Computed values

[r²SCAN+D3(BJ)] Bi2Sb4Te9 (P1), neutral V_{Bi} defect (site 2 of 2), 30-atom host supercell, chemical potentials taken from the elemental phases: formation energy E_f = 1.95 eV
[PBE] VSiC2 (P63mc): DOS within ~0.4 eV of E_F = 0.530 states/eV per atom
[HSE06] (111)-oriented vacancy-ordered double perovskite rubidium hexabromostannate surface, 19.1 Å thick: calculated minimum direct energy gap = 2.466 eV
[PET-OMat-S+D3(BJ) (machine-learned potential)] InGa3Se2S2 (P3m1), Al substituting for In, 1 in 4: substitutional energy = -0.86 eV